Simulation summary

Task: estimate the r²SCAN result for gallium at the coincidence-lattice interface of molybdenum (110) with the (0001) face of β-phase Si3N4 (lowest-energy site, one solute atom per 1.05 nm², 15:2 surface unit cell match, twist angle 19.5°, Si3N4 strain 3.6% and 1.5%) (remark: an idealized interface, with no sites tried inside the Si3N4).
Answer: distance from the Ga solute to the nearest Mo atom 2.62 Å, distance from the Ga solute to the nearest N atom 3.07 Å, distance from the Ga solute to the nearest Si atom 3.35 Å, atoms-in-molecules (AIM) charge of the Ga solute atom -0.13 e and atomic volume of the Ga solute (Voronoi) 17.8 Å3

Task: estimate the r²SCAN result for Ga at the Σ9 (221)[1-10] symmetric tilt grain boundary in bcc Mo (most stable site, one solute atom per 0.89 nm²).
Answer: distance from the Ga solute to the nearest Mo atom 2.45 Å, atoms-in-molecules (AIM) charge of the Ga solute atom -0.45 e and atomic volume of the Ga solute (Voronoi) 14.7 Å3